Computed values

| compound | system | method | remark | result |
|---|---|---|---|---|
| AlH(CH₃)₂I* dissociating to AlH(CH₃)I* + CH₃* on Al/Cu-terminated θ-CuAl₂ (101) | - | harmonic transition-state theory on RPBE//rev-vdW-DF2 | the surface itself rearranges; the barrier may be far too high, as the path may not begin at the reactant's lowest pose | common logarithm of the rate constant of the back reaction in s⁻¹ per site, at 300 °C and unit coverages 4.0 |
| reaction Si2H6* → 2 SiH3* on Co/Si-terminated CoSi(100) precovered with 1.3 iPr-amd per nm² | 1.56 nm² cell, iPr-amd: N,N'-diisopropylacetamidinate | harmonic transition-state theory on optB88-vdW//rev-vdW-DF2 | the same calculation in rev-vdW-DF2 missed its lab check on clean surfaces' barriers; the barrier may be too high, as the path starts above the reactants' lowest state | common logarithm of the rate constant of the back reaction in s⁻¹ per site, at 300 °C and unit coverages -1.2; log10 γ (reaction probability per gas-phase collision with the surface, no blocking by the layer, 300 °C) 0.0 |
| the reaction SiH2I2* → SiH2I* + I* on Si-terminated NiSi2(111) precovered with 15.6 Ni per nm² | 1.15 nm² cell | harmonic transition-state theory on RPBE//rev-vdW-DF2 | - | common logarithm of the rate constant of the back reaction in s⁻¹ per site, at 300 °C and unit coverages 5.6; log10 of the reactive uptake coefficient per gas-surface collision at T = 300 °C 0.0 |
| the reaction Ru(PhEt)* → Ru(cyclo[C(CH2CH2)CHCHCHCHCH])* + H* on Ru(10-15) precovered with 13.3 O per nm² | 1.35 nm² cell, PhEt: ethylbenzene | harmonic transition-state theory on RPBE//rev-vdW-DF2 | the layer rearranges into a higher form than its reference, and a lower one may exist; the surface itself rearranges; the search may have missed a lower arrangement of the layer | common logarithm of the rate constant of the back reaction in s⁻¹ per site, at 300 °C and unit coverages 1.7 |
| reaction SiH3Cl* → SiH3* + Cl* on Si-terminated tetragonal MoSi2(112) precovered with 3.6 (Cp) per nm² | 1.65 nm² cell | harmonic transition-state theory on RPBE//rev-vdW-DF2 | the layer rearranges into a higher form than its reference, and a lower one may exist; the barrier may be too high, as the path starts above the reactants' lowest state; the search may have missed a lower arrangement of the layer | common logarithm of the rate constant of the back reaction in s⁻¹ per site, at 300 °C and unit coverages -0.2 |
| SiBr₃I* → SiBr₃* + I* on the Si/Ti-terminated C54-TiSi₂(131) surface (lattice parameters a < b < c) | - | harmonic transition-state theory on r2SCAN+rVV10//rev-vdW-DF2 | the same calculation in rev-vdW-DF2 missed its lab check on barriers; it probably has a faster way to split; no saddle, as the path falls straight to the products | common logarithm of the rate constant of the back reaction in s⁻¹ per site, at 300 °C and unit coverages -0.3; log10 of the reactive uptake coefficient per gas-surface collision at T = 300 °C 0.0 |
| reaction SiI* + H* → HI* + Si* on Si-terminated TaSi2(10-12) precovered with 7.9 Si per nm² | 1.53 nm² cell | harmonic transition-state theory on RPBE//rev-vdW-DF2 | - | common logarithm of the rate constant of the back reaction in s⁻¹ per site, at 300 °C and unit coverages 10.9 |
| reaction H₂* → 2 H* on Cl-precovered (11.4 nm⁻²), Al-terminated Al₃Ti(110) | 1.4 nm² cell | harmonic transition-state theory on r2SCAN+rVV10//rev-vdW-DF2 | the same calculation in rev-vdW-DF2 missed its lab check on clean surfaces' barriers; the surface itself rearranges; the layer rearranges into a lower form than its reference; an adsorbed state may be short-lived; the layer has a lower arrangement that the search missed; the barrier may be far too high, as the path may not begin at the reactant's lowest pose; may include a further rebuilding of the surface; a lower path may have been missed; DFT didn't follow the whole path | common logarithm of the rate constant of the back reaction in s⁻¹ per site, at 300 °C and unit coverages 2.7 |
| the reaction Hf(NH3)I2* → Hf(NH3)I* + I* on Hf/N-terminated HfN(100) | - | harmonic transition-state theory on optB88-vdW//rev-vdW-DF2 | the same calculation in rev-vdW-DF2 missed its lab check on barriers; a lower minimum than the products' lies just after the saddle | common logarithm of the rate constant of the back reaction in s⁻¹ per site, at 300 °C and unit coverages 12.3 |
| the reaction H2* + Cl* → HCl* + H* on Al/Rh-terminated RhAl(110) precovered with 6.9 Cl per nm² | 1.01 nm² cell | harmonic transition-state theory on optB88-vdW//rev-vdW-DF2 | the same calculation in rev-vdW-DF2 missed its lab check on clean surfaces' barriers; an adsorbed state may be short-lived | common logarithm of the rate constant of the back reaction in s⁻¹ per site, at 300 °C and unit coverages 9.5 |
| the reaction H2* → 2 H* on Ir(111) precovered with 5.8 N per nm² | 1.03 nm² cell | harmonic transition-state theory on RPBE//rev-vdW-DF2 | the saddle is mainly another motion than the bond's breaking | common logarithm of the rate constant of the back reaction in s⁻¹ per site, at 300 °C and unit coverages 8.7; log10 γ (reaction probability per gas-phase collision with the surface, no blocking by the layer, 300 °C) -1.6 |
| NH₃* + F* → NH₂* + HF* over Rh(111) at an F precoverage of 11.9 per nm² | 1.01 nm² cell | harmonic transition-state theory on RPBE//rev-vdW-DF2 | an adsorbed state may be short-lived; the layer rearranges into a higher form than its reference, and a lower one may exist; the barrier may be too high, as the path starts above the reactants' lowest state; the saddle has no imaginary mode on a rigid slab | common logarithm of the rate constant of the back reaction in s⁻¹ per site, at 300 °C and unit coverages 1.0 |
| SiH₂I₂* → SiHI₂* + H* step on Ni/Si-terminated NiSi(111) carrying 1.9 preadsorbed N,N'-dimethylacetamidinate (Me-amd) ligands per nm² | 1.54 nm² cell, Me-amd: N,N'-dimethylacetamidinate | harmonic transition-state theory on RPBE//rev-vdW-DF2 | the layer rearranges into a higher form than its reference, and a lower one may exist; the search may have missed a lower arrangement of the layer; getting through the layer probably has a higher barrier; only an estimate, as no saddle converged | common logarithm of the rate constant of the back reaction in s⁻¹ per site, at 300 °C and unit coverages -3.9; log10 γ (reaction probability per gas-phase collision with the surface, no blocking by the layer, 300 °C) -12.4 |
| reaction SiH₂Cl₂* → SiH₂Cl* + Cl* on Si-terminated PtSi(011) (axes b < a < c) precovered with 15.8 Si per nm² | 1.58 nm² cell | harmonic transition-state theory on RPBE//rev-vdW-DF2 | the surface itself rearranges; the layer rearranges into a lower form than its reference; the search may have missed a lower arrangement of the layer | common logarithm of the rate constant of the back reaction in s⁻¹ per site, at 300 °C and unit coverages -3.1 |
| reaction Si3H8* → SiH3SiH2SiH2* + H* on Si-terminated MnP-type RhSi(011) (axes b < a < c) precovered with 4.4 PF3 per nm² | 1.58 nm² cell | harmonic transition-state theory on r2SCAN+rVV10//rev-vdW-DF2 | the same calculation in rev-vdW-DF2 missed its lab check on clean surfaces' barriers; the saddle has no imaginary mode on a rigid slab | common logarithm of the rate constant of the back reaction in s⁻¹ per site, at 300 °C and unit coverages 7.1 |
| SiH₃CH₃(a) → SiH₂CH₃(a) + H(a) on Si-terminated Mo₃Si(110) predosed to a coverage of 7.4 Br atoms/nm² | 1.35 nm² cell | harmonic transition-state theory on RPBE//rev-vdW-DF2 | the layer rearranges into a higher form than its reference, and a lower one may exist | common logarithm of the rate constant of the back reaction in s⁻¹ per site, at 300 °C and unit coverages 6.1; log10 γ (reaction probability per gas-phase collision with the surface, no blocking by the layer, 300 °C) -20.8 |